First-principles data

Calculations on LiBePdBr5 [No. 6] with r2SCAN+rVV10 yield an average volume per atom of 25 A^3/atom.

Calculations on Ba3SbI3 [No. 47] with r2SCAN+rVV10 yield a calculated density of 4.46 g/cm³, an energy above the lowest-energy combination of other phases of 23 meV per atom and a cohesive energy of 3.81 eV per atom.

With r2SCAN+rVV10, harmonic, we obtain for PrPdSb2 [No. 129] a 1D u_rms(Sb) at 298 K (r2SCAN+rVV10) of 0.095 angstrom.

Calculations on Y2Al [No. 62] (wavelength: 633, thickness: 10) with DFT (PBEsol) yield an average C_abs/V of a small sphere in water (λ = 700–1350 nm) of 5.3 μm² per μm³ and an average interband ε_2 from 800 to 2500 nm of 37.6.

Calculations on Hg3(BO3)2 (mercury(II) orthoborate) [No. 167] with DFT (PBEsol) yield a formation enthalpy of -1.3 eV per atom.

With r2SCAN meta-GGA, we obtain for Mg3Ti5C2O4 [P3m1] a net spin moment of 0.0 μB per atom.

With vdW-DF-cx, we obtain for LiCuS [No. 63] a formation enthalpy of -0.7 eV per atom.

Calculations on layered antiperovskite Na4OI2 with rev-vdW-DF2 yield a formation enthalpy of -1.3 eV per atom.

With r2SCAN+rVV10, we obtain for KNaCl2 [No. 123] a lowest optical phonon frequency of 63 cm⁻¹, a frequency of the highest optical mode at the Γ point (LO–TO splitting included) of 255 cm⁻¹ and a frequency of Na vibrating in phase with its periodic images of 109 cm⁻¹.

Calculations on AuTeI [No. 14] with r2SCAN+rVV10, averaged at 300 K yield an average hole effective mass of 0.82 m₀.

With DFT (PBEsol), we obtain for Sr2TaReO6 [No. 225] (wavelength: 633, thickness: 10) a CIELAB yellow-blue coordinate b* of 45, a CIELAB chroma C*_ab of 46, a solar absorption efficiency of a flat surface of 54 %, a luminous transmittance T_lum at a film thickness of 10 nm of 56 % and a width of the hyperbolic energy window of 0.00 eV.

With r2SCAN meta-GGA, we obtain for CaAu4Cd2 [I4/mmm] a calculated density of 12.29 g/cm³, an energy above the lowest-energy combination of other phases of -21 meV per atom, a cohesive energy of 3.05 eV per atom and a total density of states (TDOS) at E_F of 0.27 per eV per atom.